Computed values

Q: What does DFT (PBEsol) give for Co3Al (Pm-3m, cubic) (remark: doubtful)?
A: The density of states within about 0.2 eV of the Fermi level is 1.540 states/eV per atom, the spin polarisation near the Fermi level is -85.11 % and the largest spin moment on one atom is 1.349 μB.